## orthorhombic NaLiAg₂O₂ in No. 72
r2SCAN results
magnetic moment: 0.0 μB per atom

## cubic Ca₄Ru₇Sb₆ in No. 229
r2SCAN results
magnetic moment: 0.0 μB per atom

## ScZr2Zn in P4/mmm
r2SCAN results
magnetic moment: 0.0 μB per atom

## orthorhombic K₂Sn₂BiAs in No. 26
HSE06 results
magnetic moment: 0.0 μB per atom

## monoclinic NbOI₂ in No. 5
r2SCAN+D4 results
magnetic moment: 0.0 μB per atom

## rhombohedral BiSb in No. 160
r2SCAN+D4 results
magnetic moment: 0.0 μB per atom

## BaPdGe in P213
r2SCAN+rVV10 results
magnetic moment: 0.0 μB per atom

## monoclinic CsSnCl₃ in No. 14
r2SCAN+rVV10 results
magnetic moment: 0.0 μB per atom

## hexagonal YPt₃H in No. 194
PBEsol results
magnetic moment: 0.0 μB per atom

## trigonal Cs₂BH₄ in No. 156
r2SCAN+rVV10 results
magnetic moment: 0.0 μB per atom

## cubic Cu₃SbS₄ in No. 215
HSE06 results
magnetic moment: 0.0 μB per atom

## monoclinic Ca₃YBC₅ in No. 6
r2SCAN results
magnetic moment: 0.0 μB per atom